Computed values

Compound  Case  Theory  Remark  Shortest bond from adsorbate Mo to surface Si [Å]  Shortest bond from adsorbate O to surface Si [Å]  Mo-Cl bond length within the adsorbate [Å]  Longest Mo-O bond length within the adsorbate [Å]
MoO2Cl2 adsorbed on Si-terminated tetragonal MoSi2(112) precovered with 16.9 Si per nm²  1.24 nm² cell  rev-vdW-DF2  the surface itself rearranges; the layer rearranges into a lower form than its reference; the layer has a lower arrangement that the search missed  2.62  1.63  2.37  1.94